DFT results

r²SCAN+rVV10 gives the reaction Hf(MeCp)2Me(OMe) → Hf(MeCp)2(OMe)* + Me* (Hf(MeCp)2Me(OMe) = methoxo(methyl)bis(methylcyclopentadienyl)hafnium) at a full inhibitor layer of butanethiol (bound by BuSH → C4H9S* + ½ H2; 5.7 per nm²), less one molecule per cell, on clean Ru(0001) (1.57 nm² cell) (remark: not checked against measurements; a product has no bond to the surface, and might desorb) an E(adsorbed products) − E(separated reactants) of 0.42 eV.

r²SCAN+rVV10//rev-vdW-DF2 predicts that breakdown of COH already adsorbed on molybdenum (321) into OH* and adsorbed C (remark: not checked against measurements) has an energy change of the surface reaction, each species adsorbed on its own of -1.92 eV.

r²SCAN+rVV10//rev-vdW-DF2 predicts that the decomposition of adsorbed CH3C(CH)CH2 to adsorbed CH3C(CH)CH and adsorbed H on the nitrogen-terminated (10-11) face of ε-TaN (remark: not checked against measurements) has an energy change of the surface reaction, each species adsorbed on its own of -0.56 eV.

HSE06-D3(BJ)//r²SCAN+rVV10 predicts that the reaction O-H* + Ru(EtCp)2 → O-Ru(EtCp)* + EtCpH (Ru(EtCp)2 = bis(ethylcyclopentadienyl)ruthenium) at a full inhibitor layer of butyltrihydroxysilane (bound by Si(nBu)(OH)3 + H* → SiC4H11O2* + H2O; 2.8 per nm²), less one molecule per cell, on a-SiO2 with a surface OH coverage of 4.1 per nm² (1.45 nm² cell) (remark: not checked against measurements; one patch of a glass that a learned potential made; the separated products may be too high; the slab has a lower form) has an overall energy change of reaction from isolated reactants to isolated products of 1.42 eV.